With PBEsol, we obtain for σ-nickel pyrophosphate (-2% isotropic strain within the (001) plane) (remark: not the ground state) a longest center-to-vertex distance in the O coordination polyhedron of 1.558 Å and a lattice strain Δd/d0 of the (001) planes of 2.170 %. Calculations on K5AuO2I2 (space group Pbam) (at 2 GPa) with PBEsol yield a longest center-to-vertex distance in the O coordination polyhedron of 2.011 Å and a relative change in volume ΔV/V0 of -6.630 %. Calculations on double perovskite TiLa₂MgO₆ (+1% [100] uniaxial strain) with PBE yield a longest center-to-vertex distance in the O coordination polyhedron of 2.109 Å and a mean strain normal to the load axis of -0.309 %. Calculations on WNb2VO8 (space group Pm) (+3% uniaxial strain along [100]) with PBEsol yield a longest center-to-vertex distance in the O coordination polyhedron of 2.071 Å and a mean strain normal to the load axis of -1.230 %. Calculations on Ge₂N₂O (space group Cmc2₁, no. 36) (-0.5% isotropic strain within the (001) plane) with PBEsol yield a longest center-to-vertex distance in the O coordination polyhedron of 1.766 Å and a lattice strain Δd/d0 of the (001) planes of 0.082 %. Calculations on Zr₂PbBaO₆ (space group Pmm2, no. 25) (+1.5% isotropic strain within the (100) plane) with PBEsol yield a longest center-to-vertex distance in the O coordination polyhedron of 2.263 Å and a lattice strain Δd/d0 of the (100) planes of -0.940 %. With PBEsol, we obtain for In2PO5 (space group P-1) a longest center-to-vertex distance in the O coordination polyhedron of 2.265 Å. With PBEsol, we obtain for TaPb₂LaO₆ (space group C2/m, no. 12) (-1.5% isotropic strain within the (001) plane) a longest center-to-vertex distance in the O coordination polyhedron of 2.011 Å and a lattice strain Δd/d0 of the (001) planes of 2.168 %.